Computed values

* trigonal SSb3Te2 [No. 164]: r2SCAN+rVV10 cell volume per atom 30.3 Å³/atom